Computed values

cesium rubidium titanium chloride (CsRbTiCl$_{6}$) [#216] was studied in DFT-PBEsol (remark: doubtful), where its CBM effective mass equals 2.39 m_e. SrCu2O2 [I41/amd] (+2% biaxial strain in the (001) plane) was studied in DFT (LDA), where its mean atomic volume equals 14.2 Å3/atom. Within HSE06@PBE, Al$_{3}$P$_{2}$As [#44] (under biaxial strain of +1.6% in the (001) plane) is found to have a calculated smallest valence-to-conduction band gap at the same k-point of 2.298 eV. Within PET-OMat-S (machine-learned potential), Ti2ZrWSi4 [Pm] is found to have a lowest optical phonon frequency at Γ (imaginary shown as negative) of 124.8 cm⁻¹. Within DFT-PBEsol, the Ag-Ni-Sn compound Ag$_{5}$NiSn$_{2}$ [#25] is found to have a density of electronic states g(E) within roughly 0.2 eV on either side of the Fermi level of 0.344 states/eV per atom, a modulus of rigidity (Hill average) of 31.05 GPa, a polycrystalline Young's modulus (Hill) of 85.13 GPa, a ν (Hill average) of 0.371, a polycrystalline longitudinal sound velocity of 3.871 km/s and an isotropic aggregate V$_{S}$ of 1.753 km/s. sodium lithium niobium oxide (NaLiNb$_{2}$O$_{6}$) [#146] was studied in revPBE (remark: doubtful: it includes the strain energy of another functional's geometry), where its ΔH$_{f}$ equals -2.42 eV atom⁻¹. the Fe-Co-Pd compound Fe$_{6}$CoPd$_{5}$ [#123] was studied in DFT-PBEsol, where its mass density equals 9.987 g/cm^3, its mean nearest-neighbour distance equals 2.599 Å, its lattice constant a equals 3.753 Å, its lattice parameter c equals 10.93 Å and its mean bond length between the Pd site and its 12 nearest neighbours equals 2.636 Å. Within PET-OMat-S+D3(BJ) (machine-learned potential), sodium cobalt gallium oxide (Na$_{2}$CoGaO$_{4}$) [#12] (remark: without LO-TO splitting) is found to have a highest Γ-point phonon frequency of 564 cm⁻¹. Within HSE06@PBE, HgNBr [#14] (pressurized to 4 GPa) is found to have a calculated energy gap of 1.00 eV. A sheet of ReSeTe was studied in PET-MAD-S 1.6 (machine-learned potential), where its ΔH$_{f}$ equals 0.08 eV atom⁻¹. cubic trilithium bismuthide (-2.25% [111] uniaxial strain) was studied in DFT (r2SCAN), where its harmonic average of the effective mass of holes over crystal directions equals 0.219 m_e, its energy relative to the unstrained structure equals 2.840 meV per atom and its uniaxial tensile stress (negative in compression) equals -2.145 GPa. Within DFT (LDA), Fe$_{2}$Cu$_{2}$AsSb [#99] is found to have a density of electronic states g(E) within roughly 0.2 eV on either side of the Fermi level of 0.700 states/eV per atom, a spin polarisation in the vicinity of the Fermi level of -16.87 % and a maximum local spin moment of 2.156 Bohr magnetons. InBNP [#25] was studied in r2SCAN+rVV10, where its mass density equals 3.998 g/cm^3, its mean nearest-neighbour distance equals 1.876 Å, its lattice constant a equals 3.004 Å, its unit-cell parameter b equals 5.802 Å, its lattice parameter c equals 8.131 Å and its mean first-shell distance at the In site equals 2.059 Å. Within DFT-PBE, magnesium cadmium zinc sulfide (MgCdZn$_{2}$S$_{4}$) [#156] is found to have a mass density of 3.674 g/cm^3, a mean nearest-neighbour distance of 2.409 Å, a lattice constant a of 3.974 Å, a lattice parameter c of 13.08 Å and a mean bond length between the S site and its 4 nearest neighbours of 2.442 Å. Within DFT-PBE, a sheet of MoW3Se6Te2 (+2% uniaxial strain in its plane, at right angles to a shortest lattice vector) is found to have an energy relative to the unstrained structure of 4.116 meV per atom and a σ$_{2D}$ (uniaxial, tensile positive) of 1.956 N/m. Sn$_{3}$SSe$_{2}$ [#71] was studied in DFT (LDA), where its modulus of rigidity (Hill average) equals 35.63 GPa, its polycrystalline Young's modulus (Hill) equals 89.42 GPa, its ν (Hill average) equals 0.255, its polycrystalline longitudinal sound velocity equals 4.217 km/s, its isotropic aggregate V$_{S}$ equals 2.419 km/s and its Debye characteristic temperature from elastic data equals 274.2 K. Within DFT-PBEsol, the Fe-Co-Ni compound Fe$_{7}$Co$_{5}$Ni$_{2}$ [#10] (uniaxial strain ∥ [001]: +2%, transverse dimensions constant) is found to have a density of electronic states g(E) within roughly 0.4 eV on either side of the Fermi level of 0.887 states/eV per atom, a spin polarisation in the vicinity of the Fermi level of -64.13 %, a maximum local spin moment of 2.709 Bohr magnetons, an energy relative to the unstrained structure of 3.455 meV per atom and a uniaxial tensile stress (negative in compression) of 5.373 GPa. GeSi$_{3}$ [#156] was studied in GFN1-xTB (tight binding), where its mean atomic volume equals 22.5 Å3/atom. SnSi$_{4}$C$_{5}$ [#156] (under biaxial strain of +1.6% in the (0001) plane) was studied in DFT-PBEsol, where its mean atomic volume equals 11.7 Å3/atom. Within r2SCAN+rVV10, MoNi [R-3m] is found to have a ΔH$_{f}$ of 0.27 eV atom⁻¹. Within MACE-MPA-0 (machine-learned potential), Mg3ZnO4 [Pm-3m] is found to have a total energy with respect to the Cmmm structure of -2.23 meV per atom. In$_{4}$Cl$_{3}$Br [#123] (pressurized to 4.5 GPa) was studied in optB88-vdW (remark: doubtful), where its CBM effective mass equals 0.14 m_e. Within WC, Sc3Ga2N5 [C2/m] (-0.75% biaxial strain in the (001) plane) (remark: doubtful) is found to have a CBM effective mass of 0.45 m_e. Within PBE+D3, ZnMgPI [#156] (pressurized to 4 GPa) is found to have a harmonic average of the effective mass of holes over crystal directions of 0.557 m_e. Within DFT-PBE, Al$_{3}$Sc$_{2}$BN$_{6}$ [#156] is found to have a ΔH$_{f}$ of -1.15 eV atom⁻¹. An atomically thin sheet of AsSbI$_{6}$ was studied in DFT-PBE, where its electron affinity χ equals 4.07 eV. Within PET-OMat-S (machine-learned potential), SnCa$_{2}$PI$_{3}$ [#123] is found to have a compression modulus of 32 GPa. LaLuY2O6 [Pm] was studied in DFT-PBE (remark: doubtful: it includes the strain energy of another functional's geometry), where its ΔH$_{f}$ equals -3.44 eV atom⁻¹. Within SevenNet-l3i5+D3(BJ) (machine-learned potential), Ga4TeSe2S [P3m1] is found to have an elastic modulus C$_{44}$ of 5.32 GPa. Within DFT-PBE, the Mo-Co compound MoCo$_{3}$ [#187] (keeping the MoRu$_{3}$ lattice) is found to have a calculated energy gap of 0.00 eV. Within rVV10, B$_{2}$NP [#38] is found to have a CBM effective mass of 0.48 m_e. the Co-Pt-Ni compound CoPt$_{2}$Ni$_{2}$ [#44] was studied in PET-OMat-S (machine-learned potential), where its ΔH$_{f}$ equals -0.04 eV atom⁻¹.